formula  symmetry  case  method  remark  surface energy γ [J/m2]
Rh2In2Sn  P4/mbm  (100) surface, 10.6 Å film  HSE06 hybrid DFT  doubtful: it includes the strain energy of another functional's geometry  1.3
TiFe2Si  Fm-3m  (110) surface, 8.0 Å film  BEEF-vdW  -  2.8
(010)-oriented Mg5Rh6Si surface  #65  19.3-Å-thick slab  DFT (PBEsol)  -  1.6
Ni6Zn2Ge  P-62m  (10-10) surface, 5.9 Å film  vdW-DF2  doubtful: it includes the strain energy of another functional's geometry  1.2
(110)-oriented Nb4W3Mo4 surface  #12  8.9-Å-thick slab  r2SCAN meta-GGA  -  3.1
CaAg2SnS4  I-42m  (100) surface, 6.1 Å film  r2SCAN meta-GGA  -  0.7
Ti2Ir  I4/mmm  (100) surface, 7.6 Å film  PET-OMat-S (machine-learned potential)  -  2.5
LaAgO  P4/nmm  (100) surface, 6.0 Å film  HSE06 hybrid DFT  doubtful: it includes the strain energy of another functional's geometry  0.8